Simulation summary

B3LYP-D4/C-PCM run on TS2 for aqueous cleavage of the Si-Si bond of SiF3-Si(OH)3 (silicon cluster model) by HF, 3 further explicit waters, etchant at 1 mol/L, associative path; at this point: Si-Si breaks and H transfer finished: interatomic distance r(Si-Si) for the bond to the departing group = 3.750 Å, magnitude of the imaginary wavenumber = 48 cm^-1
r2SCAN+rVV10 run on amorphous MgSiO3, one Ar atom, at one cell's lowest site, centred 2.69 Å from the nearest atom of the undisturbed glass, closest contact Ar to O 2.82 Å, at rest (remark: a learned potential made the glass) finished: highest harmonic normal-mode frequency of the gas species with the glass network fixed = 160 cm^-1, guest harm. vib. freq. (2nd highest, glass fixed) = 90 cm^-1, 3rd highest harmonic eigenfrequency of the guest with the glass immobilised = 50 cm^-1
HSE06 run on aluminum on the silicon site near the SiO2/silicon(001) interface, 3.6 angstroms inside the silicon from interface 1 (remark: one site in one model; shallow levels aren't counted) finished: equilibrium charge state at EF = E_VBM of Si = 0.00 e, stable defect charge at the n-type limit of the Si gap (EF = E_CBM) = -1 e
HISS run on monoclinic hafnium oxide, Ti-vacancy pair (Ti_Hf–V_O), O sublattice position coordinated by 3 Hf atoms, mean separation 2.08 Å, total spin magnetization 1 μB (charge state +1), 2 μB (charge state 0) (remark: a real capture probably passes through an excited state; such barriers missed their lab check, and real ones can be far lower) finished: classical electron trapping barrier from configuration-coordinate potential energy curves, defect charge +1 before capture = 0.11 eV, Marcus electron-capture barrier, q = +1 = 0.08 eV
LC-ωPBE-D3(BJ)/SMD//B3LYP-D4 run on aqueous reaction Si(OH)3-NHSi(NH2)3 + HF + H3O⁺ (Si–N cleavage, silicon nitride cluster model), microsolvated by 3 additional H2O, c(preassociated etchant) = 1 mol/L, associative path (remark: this method missed its lab check; the change with temperature is unreliable; ωB97M-V's Si-N barriers are far below those from measured etch rates) finished: decadic logarithm of the Eyring–Polanyi rate per bond in s⁻¹ at 80 °C with the pre-formed etchant complex at 1 mol dm⁻³ = 7.2
PBEsol on r2SCAN geometries run on RhSi (rhodium silicide) (space group Pnma), Y at the Si position (Y_Si), rich limits from the elemental reference phases or the onset of spontaneous vacancy formation, neglecting secondary compound phases (remark: not checked against measurements) finished: solution energy of Y under Rh-rich conditions, relative to bulk Y = 0.41 eV, solution energy of Y under Si-rich conditions, relative to bulk Y = 2.18 eV
PBEsol on HSE06 geometries run on α-alumina, interstitial Co atom (Co_i), charge +2, spin 3/2, about Ci symmetry, nucleus: Al with 6 O at 1.83 to 2.03 Å, 3.7 Å from the atom with the most spin, mean of 2 alike finished: ²⁷Al nuclear quadrupole coupling constant (NQCC) = 2.57 MHz, net spin within the atom's Voronoi cell = 0.003 electrons
rev-vdW-DF2 run on bare Ir(111), band of the symmetric C-H stretch of CH2 bonded to C and Ir (mixed with the antisymmetric C-H stretch of CH3 bonded to C; one mode per cell) at the reacting site before the step ZnEt* → Zn* + Et* (earlier: ZnEt2 dissociates at its bond to Et), 1.0 nm² cell (remark: such values missed their lab check in r2SCAN+rVV10) finished: ν̃_harm = 2922 cm^-1